Computed values

r²SCAN with HSE06 band edges run on B-tantala (C2/c), interstitial iron atom (Fe_i) (remark: a lower state may be missing; less sure for a partly filled d or f shell; the host's gap is unsure) finished: transition level ε(3+/2+) measured from the VBM = 2.65 eV, transition level ε(3+/2+) measured down from the CBM = 2.09 eV, transition level ε(2+/+) measured from the VBM = 3.73 eV, transition level ε(2+/+) measured down from the CBM = 1.01 eV, transition level ε(+/0) measured from the VBM = 4.12 eV, transition level ε(+/0) measured down from the CBM = 0.62 eV
HISS run on m-hafnia, missing oxygen atom (v_O), on O bonded to 4 Hf at 2.20 Å on average, magnetization 1 μB per cell at charge +1 and 0 μB per cell at charge 0, not the lowest-energy form at charge +1 (remark: this method missed its lab check) finished: transition level ε(+/0) measured from the VBM = 4.31 eV, transition level ε(+/0) measured down from the CBM = 2.26 eV
DD-r²SCAN run on diamond cubic silicon (Fd-3m), yttrium on a lattice site (Y_Si), total magnetic moment 0 μB for q = +1 and 1 μB for q = 0 finished: transition level ε(+/0) measured from the VBM = 0.25 eV, transition level ε(+/0) measured down from the CBM = 0.90 eV
r²SCAN run on an extra Mo atom in amorphous Zr2Al2O7, mean over cells' lowest sites (remark: not checked against measurements; a learned potential made the glass) finished: transition level ε(6+/5+) measured from the VBM = 0.43 eV, transition level ε(5+/4+) measured from the VBM = 0.97 eV, transition level ε(4+/3+) measured from the VBM = 1.77 eV, transition level ε(3+/2+) measured from the VBM = 2.82 eV, transition level ε(2+/+) measured from the VBM = 3.14 eV, transition level ε(+/0) measured from the VBM = 3.31 eV
HISS run on monoclinic zirconium dioxide (P2_1/c), silicon incorporated on the zirconium sublattice (Si_Zr), N↑ − N↓ equivalent to 1 μB at q = +1 and 0 μB at q = 0, higher-lying local minimum at q = 0 (remark: it has rearranged away from the named sites; this method missed its lab check) finished: transition level ε(+/0) measured from the VBM = 1.64 eV, transition level ε(+/0) measured down from the CBM = 4.50 eV
rev-vdW-DF2 run on vacancy of S beside a vacancy of S across the layer in free-standing monolayer GeS (puckered) (remark: its spin or shape changed in this method; such values missed their lab check) finished: transition level ε(+/0) measured from the VBM = 0.15 eV, transition level ε(+/0) measured down from the CBM = 1.50 eV, charge-state transition energy E(+1/0) on the absolute vacuum scale = -5.00 eV
G₀W₀@r²SCAN + r²SCAN relaxation energies run on beta-silicon nitride, interstitial arsenic atom (As_i) (remark: a lower state may be missing; the host's gap may be too narrow; not converged with the cell's size; not checked against measurements) finished: transition level ε(2+/+) measured from the VBM = 2.06 eV, transition level ε(+/0) measured from the VBM = 3.20 eV, transition level ε(0/-) measured from the VBM = 3.69 eV, transition level ε(-/3-) measured from the VBM = 4.81 eV
HSE06 run on HZO (Cmmm), carbon incorporated on the hafnium sublattice (C_Hf) (remark: the host's gap may be too narrow) finished: transition level ε(0/2-) measured from the VBM = 4.32 eV, transition level ε(0/2-) measured down from the CBM = 1.00 eV
HSE06 run on Nb_Mo with an adjacent Se vacancy in freestanding single-layer 2H-MoSe2 (remark: the defect holds the carrier little better than the perfect sheet does; such values missed their lab check) finished: transition level ε(-/2-) measured from the VBM = 2.33 eV, transition level ε(-/2-) measured down from the CBM = -0.35 eV, charge-state transition energy E(-1/-2) on the absolute vacuum scale = -3.39 eV
DD-RSH-CAM run on anatase TiO2 (I41/amd), Sn on Ti's site (remark: a charge may not be stable) finished: transition level ε(+/0) measured from the VBM = 1.33 eV, transition level ε(+/0) measured down from the CBM = 3.33 eV
DD-r²SCAN run on IGZO (P2/m), tin incorporated on the gallium sublattice complexed with a missing oxygen atom (Sn_Ga–v_O), cations ordered, O site, first shell of 2 Ga + 2 Zn with mean distance 1.99 Å, m_tot = 0 μB at q = +3 and 1 μB at q = +2, metastable (not lowest-energy) state at q = +3 (remark: one charge is never the lowest (negative U); the pair isn't bound at some charges) finished: transition level ε(3+/2+) measured from the VBM = 1.47 eV, transition level ε(3+/2+) measured down from the CBM = 2.61 eV
HSE06 run on O-doped puckered SnSe monolayer, O on the Se sublattice, free-standing (remark: one charge is never the lowest in HSE06 (negative U); such values missed their lab check) finished: transition level ε(+/0) measured from the VBM = -0.39 eV, transition level ε(+/0) measured down from the CBM = 1.99 eV, charge-state transition energy E(+1/0) on the absolute vacuum scale = -5.16 eV, transition level ε(-/2-) measured from the VBM = 1.60 eV, transition level ε(-/2-) measured down from the CBM = 0.00 eV, charge-state transition energy E(-1/-2) on the absolute vacuum scale = -3.17 eV
HSE06 run on monoclinic gallium(III) oxide, vanadium incorporated on the gallium sublattice, 4i Wyckoff site, 6 O neighbours, mean distance 2.00 Å (remark: less sure for a partly filled d or f shell; the host's gap may be too narrow; this method missed its lab check) finished: transition level ε(2+/+) measured from the VBM = 1.01 eV, transition level ε(2+/+) measured down from the CBM = 3.21 eV, transition level ε(+/0) measured from the VBM = 2.37 eV, transition level ε(+/0) measured down from the CBM = 1.85 eV
DD-RSH-CAM run on 3C-silicon carbide, interstitial chromium atom (Cr_i) (remark: a lower state may be missing; less sure for a partly filled d or f shell; a charge may not be stable; this method missed its lab check) finished: transition level ε(3+/2+) measured from the VBM = 0.26 eV, transition level ε(3+/2+) measured down from the CBM = 2.18 eV
PBEsol on r²SCAN geometries run on an extra Sn atom in amorphous Si3N4, mean over cells' lowest sites (remark: not checked against measurements; a learned potential made the glass; the guest binds to a flaw of the glass in some cells; charge or spin leaves the guest in some cells; an electronic state is unsure; a charge between them is left out, as it didn't stay on the guest; inside a band) finished: transition level ε(4+/2+) measured from the VBM = -0.64 eV
HSE06 run on 2H-tungsten diselenide, hafnium incorporated on the tungsten sublattice (Hf_W) (remark: spin-orbit coupling matters here, and is left out; less sure for a partly filled d or f shell) finished: transition level ε(-/2-) measured from the VBM = 0.76 eV, transition level ε(-/2-) measured down from the CBM = 0.75 eV
r²SCAN run on wurtzite aluminum nitride, magnesium incorporated on the aluminum sublattice complexed with a missing aluminum atom (Mg_Al–v_Al), most stable geometry for each charge state (remark: the spin is unsure; the pair may not be bound; its two charges lie on unlike sites or axes; not checked against measurements) finished: transition level ε(-/2-) measured from the VBM = 1.83 eV, dε(-1/-2)/dP, referenced to the VBM = 4 meV/GPa, shift per unit pressure of the (-1/-2) trap depth measured from the conduction band edge, E_C − E_T = 38 meV/GPa
HSE06 run on ScAl7N8 (Cm), ruthenium incorporated on the scandium sublattice (Ru_Sc), alloy with ordered site occupancies (remark: less sure for a partly filled d or f shell; a charge may not be stable; the host's gap may be too narrow) finished: transition level ε(3+/2+) measured from the VBM = 0.30 eV, transition level ε(3+/2+) measured down from the CBM = 5.08 eV
r²SCAN with HSE06 band edges run on CuAu-ordered GaAlAs2 (P-4m2), interstitial fluorine atom (F_i), alloy with ordered site occupancies (remark: a lower state may be missing) finished: transition level ε(+/-) measured from the VBM = 0.15 eV, transition level ε(+/-) measured down from the CBM = 1.70 eV
HSE06 run on Y_W with an adjacent S vacancy in freestanding single-layer 2H-WS2 (remark: such values missed their lab check) finished: transition level ε(0/-) measured from the VBM = 1.04 eV, transition level ε(0/-) measured down from the CBM = 1.32 eV, charge-state transition energy E(0/-1) on the absolute vacuum scale = -5.07 eV, transition level ε(-/2-) measured from the VBM = 2.11 eV, transition level ε(-/2-) measured down from the CBM = 0.25 eV, charge-state transition energy E(-1/-2) on the absolute vacuum scale = -4.01 eV
DD-r²SCAN run on sapphire (aluminum oxide), sulfur incorporated on the oxygen sublattice (S_O), total magnetic moment 1 μB for q = +5 and 0 μB for q = +4 (remark: it has rearranged away from the named sites; an unsure charge correction) finished: transition level ε(5+/4+) measured from the VBM = 2.07 eV, transition level ε(5+/4+) measured down from the CBM = 8.08 eV
r²SCAN with HSE06 band edges run on zinc-blende GeSi (F-43m), Sr on Si's site (remark: not converged with the cell's size) finished: transition level ε(+/0) measured from the VBM = 0.27 eV, transition level ε(+/0) measured down from the CBM = 0.82 eV, transition level ε(0/-) measured from the VBM = 0.66 eV, transition level ε(0/-) measured down from the CBM = 0.43 eV
dielectric-dependent range-separated hybrid r²SCAN run on a vacancy of Zr in free-standing monolayer 1T-ZrSe2 (remark: one charge is never the lowest in HSE06 (negative U); such values missed their lab check) finished: transition level ε(0/-) measured from the VBM = 1.39 eV, transition level ε(0/-) measured down from the CBM = 0.43 eV, charge-state transition energy E(0/-1) on the absolute vacuum scale = -5.11 eV, transition level ε(-/2-) measured from the VBM = 1.02 eV, transition level ε(-/2-) measured down from the CBM = 0.81 eV, charge-state transition energy E(-1/-2) on the absolute vacuum scale = -5.48 eV
DD-RSH-CAM run on 2H-molybdenum disulphide (P6_3/mmc), magnesium incorporated on the molybdenum sublattice (Mg_Mo) (remark: the carriers may be the host's own) finished: transition level ε(-/2-) measured from the VBM = 0.88 eV, transition level ε(-/2-) measured down from the CBM = 0.59 eV